At the PBE+D3 level, MgZnGe2O6 [C2/c] (remark: doubtful: it includes the strain energy of another functional's geometry) shows an energy of mixing from MgGeO3 and ZnGeO3 in the C2/c structure of -10.68 meV/atom.
According to DFT (PBE), MgZn3Ge4O12 [C2] has an energy of mixing from MgGeO3 and ZnGeO3 in the C2/c structure of 0.188 meV/atom.